Al8SbAs7 (space group F-43m), interstitial K, an ordered alloy; r2SCAN meta-GGA; minimum K–Al interatomic distance in charge state +1 2.74 Å